{"formula": "a free-standing (101) film of 8 cation layers cut from polar orthorhombic (Pca21) ZrO2", "case": "polar axis c, with 1 × (O replaced by 2 Cl) on each face per 37 Å² cell, faces named by its polarization as cut", "xc": "r²SCAN on r²SCAN+rVV10 geometries", "remark": "not checked against measurements; the film left that phase as it relaxed, and what it became depends on the search; the bare film is only metastable", "ΔE_rxn per O exchanged for 2 Cl (clean-slab reference, HCl consumed, H2O formed, negative if favored) [eV]": -3.147}